{"compound": "amorphous In-Ga-Zn oxide (In:Ga:Zn = 3:1:2)", "system": "O atom (bonded to 2 In and 1 Zn; to 3 In and 1 Zn without the defect; 3.31 Å from the defect) at an O vacancy holding two H (charge +2; as one H on metal and a hydroxyl; the missing O was bonded to 1 In, 1 Ga and 2 Zn; nearest metals Zn at 1.7 Å, Ga at 2.0 Å, Zn at 2.1 Å, In at 3.0 Å and Ga at 3.4 Å)", "method": "r²SCAN", "remark": "not checked against measurements; a learned potential made the glass; includes a lasting rearrangement of the glass; without the cell's charged background, about 0.2 eV higher per unit of positive charge; with the core hole its sign may differ", "initial-state ΔBE(O 1s) vs. the O mean in the defect-free film [eV]": -0.24, "initial-state chemical shift of the O 1s XPS binding energy from the same atom's defect-free value [eV]": -0.47}
{"compound": "gas-phase dissociation MeN=CH2⁺ → H2CN + CH3⁺", "system": "parent molecule: N-methylmethanimine", "method": "ωB97M-V//ωB97X-D3(BJ)", "remark": "not checked against measurements", "0 K dissociation energy [eV]": 3.82}
{"compound": "an O vacancy near the interface of amorphous Al2O3 on amorphous In3GaZn2O8", "system": "5.1 Å into the amorphous Al2O3 from interface 2, total charge +2, reaction: H in the O vacancy + H on a nearby anion → the vacancy + H2", "method": "r²SCAN + transition-state theory with a kT/h prefactor", "remark": "one path at one site in one model; the H2 is bound to the site; an end point may not be fully relaxed; not checked against measurements", "log10 of the ZPE-corrected forward rate constant in s⁻¹ at 125 °C": 2.8, "log10 of the ZPE-corrected forward rate constant in s⁻¹ at 400 °C": 7.1}
{"compound": "polar o-ZrO2 with 6.25% of the cations replaced by Ge", "system": "clamped to the polar phase's (001) plane at +3% biaxial strain, in its own lowest orientation, one quasi-random Zr30Ge2O64 cell", "method": "HSE06 on r²SCAN+rVV10 geometries", "remark": "not checked against measurements", "calculated electronic band gap (counting any defect levels) [eV]": 5.50}
{"compound": "α-cristobalite SiO2(101) with 4.9 single silanols per nm²", "system": "reaction O-Hf(NEtMe)3* + H2Se → O-Hf(NEtMe)2(SeH)* + HNEtMe (co-reactant's ligand exchange; following O-H* + Hf(NEtMe)4 → O-Hf(NEtMe)3* + HNEtMe; the grafted Hf is bonded to one O and one OH of the surface), 1.63 nm² cell", "method": "r²SCAN+rVV10", "remark": "not checked against measurements", "adsorption energy of the reactant before it reacts (negative values mean binding) [eV]": -0.46, "E(separated products, best site found) − E(separated reactants) [eV]": -0.56}
{"compound": "hydroxylated monoclinic HfO2(001) surface bearing 7.6 bridging OH/nm², after 7.6 OH/nm² were substituted by F", "system": "reaction OH(surface) + HF(g) → F(surface) + H2O(g), 1.05 nm² cell", "method": "r²SCAN+rVV10", "remark": "not checked against measurements", "coverage-averaged reaction energy, 0 → this coverage [eV]": -0.37, "mean reaction energy between 5.7 nm⁻² and this coverage [eV]": -0.36}
{"compound": "reaction SiH2(OH)-SiH2OH + H2O (Si-Si cleavage, aqueous, Si cluster model)", "system": "3 further explicit waters, in pure water, associative path", "method": "r²SCAN-D4/SMD//B3LYP-D4", "remark": "this method missed its lab check", "G(reactant complex) − G(separated reactants) at 25 °C [kJ/mol]": 0.6, "Gibbs free energy of the first intermediate (adduct) relative to the separated reactants at 25 °C [kJ/mol]": 81.0, "ΔG_TS2 (Si-Si breaking, T = 25 °C, relative to the free reactants) [kJ/mol]": 104.5, "relative free energy of the bond-cleaved second intermediate bearing a new group on its center (25 °C, sum of isolated reactants set to zero) [kJ/mol]": 71.4, "ΔG(separated reactants → TS3) at 25 °C with 3 H transfers in TS3 [kJ/mol]": 58.6, "product-complex free energy at 25 °C, referenced to the free reactants [kJ/mol]": -104.8}
{"compound": "(111) surface of iridium carrying 1.0 Br per nm² on the terrace", "system": "etch step *IrBr + *Br → IrBr2(g) (the Ir is an adatom, and takes Br from the terrace), 1.02 nm² cell", "method": "rev-vdW-DF2//r²SCAN+rVV10", "remark": "not checked against measurements; the open-shell product is less sure", "reaction energy to the separated products [eV]": 4.91, "desorption energy of the volatile product [eV]": 4.74}
{"compound": "InGaZnO4 (amorphous, low density, 5.53 g/cm³)", "system": "In atom (bonded to 6 O; 3.70 Å from the defect) at interstitial H (charge -1; as H on metal; nearest metals In at 1.8 Å, In at 2.1 Å, Zn at 2.9 Å, In at 3.4 Å and In at 3.5 Å)", "method": "LAK on r²SCAN geometries", "remark": "such values missed their lab check, which had only other elements; a learned potential made the glass; usually not the lowest form at this charge", "¹¹⁵In quadrupolar coupling constant C_Q [MHz]": -191}
{"compound": "CaPd5", "space_group": "P6/mmm, no. 191", "method": "HSE06", "remark": "not checked against measurements; this method has a lower state, which isn't used", "product of bulk resistivity and electron mean free path for current along a, with constant mean free path [×10⁻¹⁶ Ω m²]": 13.2, "ρ₀λ product along c (constant mean free path approximation) [×10⁻¹⁶ Ω m²]": 7.14, "directionally averaged resistivity–mean free path product, constant-λ approximation [×10⁻¹⁶ Ω m²]": 10.3}
{"compound": "second intermediate in the aqueous oxidation of the Ge-Si bond of Ge(SiH3)(OH)2-SiH3 (a cluster model of SiGe) by H2O2 with NH3", "system": "3 further explicit waters, etchant at 1 mol/L, its parts already together, multistep oxidation; at this point: with the bond broken and nothing in its place", "method": "B3LYP-D4/C-PCM", "Ge–Si_LG distance (LG: leaving group) [Å]": 4.386}
{"compound": "nickel atom in place of scandium at the Σ5 [001](210) symmetric tilt grain boundary in L12 Al3Sc", "system": "most stable site, one solute atom per 1.12 nm²", "method": "r²SCAN", "distance from the Ni solute to the nearest Al atom [Å]": 2.42, "distance from the Ni solute to the nearest Sc atom [Å]": 2.69, "Voronoi cell volume of the Ni solute [Å³]": 14.4}
{"compound": "bare TiN(100)", "system": "HfCl4 adsorbed on a full inhibitor layer of butanethiol (bound by BuSH → C4H9S* + ½ H2; 5.6 per nm²), less one molecule per cell,, 1.78 nm² cell, gas at 10 Pa", "method": "transition-state theory on optB88-vdW//r²SCAN+rVV10", "remark": "not checked against measurements; the reference layer relaxed to a lower form; with estimated vibrations", "log10 of the fractional coverage of physisorbed or chemisorbed intact molecules in equilibrium with the gas at 250 °C, not counting reactions": -9.2}
{"compound": "c-silicon", "system": "Er on a lattice site, charge -1, Er relaxed off the site, no free-carrier scattering", "method": "PBEsol (partly with r²SCAN force constants) + T-matrix and Boltzmann transport", "remark": "the same calculation in r2SCAN missed its lab check on dopants that give free carriers; from a small supercell, whose images affect the defect strongly; rough, as it relaxed to another structure than r2SCAN's; that move may be an artifact of one k-point; rough, as its distortion may be an artifact of one k-point", "defect density threshold for 10% suppression of κ_ph at T = 300 K [cm^-3]": 9.5e+17, "defect density threshold for 50% suppression of κ_ph at T = 300 K [cm^-3]": 1.7e+19}
{"compound": "combined attack of HF and H3O⁺ in water that cleaves the Ti–N bond of the oxidized titanium nitride surface model Ti(OH)3-NH2", "system": "3 further explicit waters, etchant at 1 mol/L, its parts already together, a path on which the metal first binds the new group", "method": "ωB97M-V/SMD//B3LYP-D4", "remark": "this method missed its lab check; includes the metal's uptake of water; the metal may hold too few waters", "electronic energy of the reactant complex relative to the isolated reactants [kJ/mol]": -132.7, "electronic energy of TS1 (Ti–F bond formation and 2 H transfers) relative to the separated reactants [kJ/mol]": -99.4, "electronic energy of the pre-cleavage intermediate bearing a new non-water ligand on the metal, referenced to the free reactants [kJ/mol]": -168.4, "electronic energy of TS2 (Ti-N bond cleavage and H transfer) relative to the separated reactants [kJ/mol]": -120.4, "ΔE_el(separated reactants → product complex) [kJ/mol]": -167.2}
{"compound": "ScAl7N8", "space_group": "Cm", "system": "Ti on Al's site, an ordered alloy, on the 2a site with 4 N neighbours at a mean 1.91 Å, with the pure elements as reservoirs", "method": "rev-vdW-DF2 with HSE06 band edges", "remark": "not checked against measurements", "defect formation energy E^f for a mid-gap Fermi level [eV]": 0.10, "most stable charge state with the Fermi level at midgap [e]": 1}